Simulation summary

ScInS2Te (space group Imm2) / DFT (PBE) / bulk modulus 12 GPa
Pd₂CaGe₂ (space group I4/mmm, No. 139) / MACE-MPA-0 (machine-learned potential) / volume 19.2 Å³ per atom